Calculated properties

When ordered In0.25Al0.75As in P-43m, no. 215 is calculated with r2SCAN, the density is 4.27 g/cm³, the energy above competing phases is 11 meV/atom and the cohesive energy is 3.63 eV/atom. We ran r2SCAN on Ca4SiN4 in P21/c, no. 14 and found that its density is 3.04 g/cm³, its energy above competing phases is -8 meV/atom and its cohesive energy is 4.83 eV/atom. We ran r²SCAN+rVV10 on NdGa in Cmcm, no. 63 and found that its density is 6.83 g/cm³, its energy above competing phases is -20 meV/atom and its states at Fermi level is 0.79 per eV per atom. When BaCrN2 in P4/nmm is calculated with r2SCAN, the density is 6.01 g/cm³, the cohesive energy is 4.56 eV/atom and the states at Fermi level is 0.406 per eV per atom. When Gd2NiPtO6 in P21/c, no. 14 is calculated with r2SCAN, the density is 9.46 g/cm³, the energy above competing phases is 0 meV/atom and the cohesive energy is 5.90 eV/atom. When Ti3InB in Pm-3m is calculated with r2SCAN, the density is 5.54 g/cm³, the energy above competing phases is 21 meV/atom, the cohesive energy is 5.00 eV/atom and the states at Fermi level is 0.29 per eV per atom. When ScGaO3 in C2/m is calculated with r2SCAN, the density is 4.59 g/cm³, the energy above competing phases is 0 meV/atom and the cohesive energy is 6.05 eV/atom. When TiVB4 in Immm is calculated with r2SCAN, the density is 4.84 g/cm³, the energy above competing phases is 6 meV/atom, the cohesive energy is 6.63 eV/atom and the states at Fermi level is 0.29 per eV per atom.